Computed values

formula & symmetry & case & method & result \\
\hline
monoclinic metaboric acid (HBO2) & P2_1/c, monoclinic & - & TASK & calculated excess of the least direct gap over the band gap in TASK 0.02 eV \\
CuAu2TaTe4 & P-42m & temperature: 600, bands: hse06, carriers: electrons, doping: 19 & strained cells' stresses (r2SCAN) & longitudinal modulus, as AMSET was given it 57 GPa \\
tetragonal Ge2Mg2PdZn & P-4m2, tetragonal & spin-orbit: if heavy & r2SCAN & phonon-limited resistivity at 300 K along the best direction 13.31 μΩ cm; ratio of the highest to the lowest resistivity by direction 1.64; phonon-limited resistivity at 77 K by Ziman's formula in r2SCAN, with any correction for spin-orbit coupling 2.68 μΩ cm; rise of the phonon-limited resistivity with temperature at 300 K in r2SCAN, with any correction for spin-orbit coupling 0.356 % per K; Drude lifetime of the electrons at 300 K in r2SCAN, with any correction for spin-orbit coupling 11.4 fs; plasma energy in r2SCAN, with any correction for spin-orbit coupling 5.29 eV \\
orthorhombic Mg5Rh6Tl & Immm, orthorhombic & - & r2SCAN & plasma energy in r2SCAN 5.84 eV; resistivity at 300 K of a square wire 8 nm wide in r2SCAN 16.8 μΩ cm; phonon-limited resistivity at 77 K by Ziman's formula in r2SCAN 1.16 μΩ cm; Drude lifetime of the electrons at 300 K in r2SCAN 21.9 fs; rise of the phonon-limited resistivity with temperature at 300 K 0.356 % per K; ratio of the highest to the lowest resistivity by direction in r2SCAN 1.07 \\